1. Sn₃InCo in C2/m, #12: r²SCAN average Bader charge of Co -0.59 e, average Bader charge of In 0.26 e, average Bader charge of Sn 0.11 e
2. LaYSe3 in Pmmn: r2SCAN+rVV10 energy above the convex hull 51 meV/atom, cohesive energy per atom 5.57 eV/atom, crystallographic density Dx 5.76 g/cm3
3. Sn₂Pt₃Ge₂ in C2/m, #12: r²SCAN bare conduction-electron plasma energy Ep 5.37 eV, minimum unscreened ħω_p over polarizations 4.53 eV, lowest volume plasmon energy Ep 15.86 eV, −ε′/ε″ (633 nm) 0.40, solar absorptance of an opaque sample 34 %, visible light transmission (VLT) through a 10 nm film 21 %
4. GaSiSe₃ in C2/m, #12: HSE06 calculated minimum vertical gap between the valence and conduction bands 2.38 eV, calculated electronic band gap Eg with SOC included 2.07 eV